When Bi2In2Ga3SnO11 in P3m1 is calculated with r2SCAN, the crystal density is 7.55 g/cm3, the energy relative to the most stable decomposition products is 165 meV atom⁻¹, the E_coh is 4.38 eV per atom and the DOS at the Fermi level is 0.11 per eV per atom. In the lab, Ni3GeTe2 (P63/mmc) shows a density of 7.89 g/cm³ (hexagonal, X-ray density). When Ni3GeTe2 in P63/mmc is calculated with r2SCAN+rVV10, the crystal density is 7.70 g/cm3, the energy relative to the most stable decomposition products is 6 meV atom⁻¹, the E_coh is 4.22 eV per atom and the DOS at the Fermi level is 0.56 per eV per atom. We ran r2SCAN on Sc2TiB4S in P-6m2 and found that its crystal density is 3.98 g/cm3, its energy relative to the most stable decomposition products is 101 meV atom⁻¹, its E_coh is 6.24 eV per atom and its DOS at the Fermi level is 0.28 per eV per atom. We ran r2SCAN+rVV10 on CaNiCo2O6 (calcium nickel cobalt oxide) in Cmcm and found that its crystal density is 4.76 g/cm3, its energy relative to the most stable decomposition products is -23 meV atom⁻¹ and its E_coh is 5.16 eV per atom. When TlGeTe2 in P21/c is calculated with r2SCAN+rVV10, the crystal density is 6.26 g/cm3, the energy relative to the most stable decomposition products is 24 meV atom⁻¹ and the E_coh is 3.03 eV per atom. We ran r2SCAN on In2MoO6 in P321 and found that its crystal density is 6.37 g/cm3, its energy relative to the most stable decomposition products is 51 meV atom⁻¹ and its E_coh is 4.95 eV per atom. We ran r2SCAN on intermetallic Ti2Ni2In in P4/mbm and found that its crystal density is 7.39 g/cm3, its energy relative to the most stable decomposition products is 5 meV atom⁻¹, its E_coh is 4.65 eV per atom and its DOS at the Fermi level is 0.53 per eV per atom. In the lab, ZrN (NaCl type, Fm-3m) shows a cohesive energy of 7.48 eV per atom. In the lab, ZrN (fcc, Fm-3m) shows a density of 7.32 g/cm³. When ZrN (zirconium nitride) in P63/mmc is calculated with r2SCAN+rVV10, the crystal density is 7.28 g/cm3, the energy relative to the most stable decomposition products is -101 meV atom⁻¹, the E_coh is 7.42 eV per atom and the DOS at the Fermi level is 0.10 per eV per atom. We ran r2SCAN on Y2O2Te in I4/mmm and found that its crystal density is 5.84 g/cm3, its energy relative to the most stable decomposition products is -108 meV atom⁻¹ and its E_coh is 6.49 eV per atom. We ran r2SCAN+rVV10 on BiS2 (bismuth sulfide) in C2/m and found that its crystal density is 6.29 g/cm3, its energy relative to the most stable decomposition products is 10 meV atom⁻¹ and its E_coh is 3.24 eV per atom. When TiNbVO6 in P21 is calculated with r2SCAN, the crystal density is 4.91 g/cm3, the energy relative to the most stable decomposition products is 2 meV atom⁻¹ and the E_coh is 6.62 eV per atom. We ran r2SCAN on ordered Mg0.25Cd0.25Zn0.5As in P21 and found that its crystal density is 5.54 g/cm3, its energy relative to the most stable decomposition products is 76 meV atom⁻¹ and its E_coh is 2.41 eV per atom. We ran r2SCAN on LiAl4O5(OH)3 in Cm and found that its crystal density is 3.25 g/cm3, its energy relative to the most stable decomposition products is 22 meV atom⁻¹ and its E_coh is 5.45 eV per atom. We ran r2SCAN on ZnBeIn4S8 (zinc beryllium indium sulfide) in F-43m and found that its crystal density is 4.53 g/cm3, its energy relative to the most stable decomposition products is 52 meV atom⁻¹ and its E_coh is 3.56 eV per atom. We ran r2SCAN+rVV10 on In4Al2S9 (indium aluminum sulfide) in P63cm and found that its crystal density is 4.22 g/cm3, its energy relative to the most stable decomposition products is 54 meV atom⁻¹ and its E_coh is 3.93 eV per atom. We ran r2SCAN on Ba4AlVO8 in Pc and found that its crystal density is 5.29 g/cm3, its energy relative to the most stable decomposition products is -11 meV atom⁻¹ and its E_coh is 5.91 eV per atom. When Sr2YO3 (strontium yttrium oxide) in Immm is calculated with r2SCAN+rVV10, the crystal density is 5.55 g/cm3, the energy relative to the most stable decomposition products is 131 meV atom⁻¹, the E_coh is 5.83 eV per atom and the DOS at the Fermi level is 0.22 per eV per atom. We ran r2SCAN on TaBP2O9 in Cc and found that its crystal density is 4.16 g/cm3 and its E_coh is 6.20 eV per atom. We ran r2SCAN+rVV10 on CsAg3Hg2SnAs4Se12 in P-42c and found that its crystal density is 5.16 g/cm3, its energy relative to the most stable decomposition products is 131 meV atom⁻¹ and its E_coh is 2.79 eV per atom. When Na2FeRhO4 (sodium iron rhodium oxide) in P2/m is calculated with r2SCAN+U, the crystal density is 5.24 g/cm3 and the energy relative to the most stable decomposition products is -3 meV atom⁻¹. When Ca4Zn2Te3 (calcium zinc telluride) in P-3m1 is calculated with vdW-DF-cx, the crystal density is 4.42 g/cm3, the energy relative to the most stable decomposition products is 71 meV atom⁻¹ and the DOS at the Fermi level is 0.39 per eV per atom. We ran r2SCAN+rVV10 on AlSiP in P3m1 and found that its crystal density is 2.33 g/cm3, its energy relative to the most stable decomposition products is 58 meV atom⁻¹ and its E_coh is 4.46 eV per atom. When LiCuFeSnS4 in I-4 is calculated with r2SCAN, the crystal density is 3.78 g/cm3, the energy relative to the most stable decomposition products is 24 meV atom⁻¹ and the E_coh is 3.85 eV per atom. When Li4Mg2GaAl in R3m is calculated with r2SCAN, the crystal density is 2.04 g/cm3, the energy relative to the most stable decomposition products is 56 meV atom⁻¹, the E_coh is 2.17 eV per atom and the DOS at the Fermi level is 0.23 per eV per atom.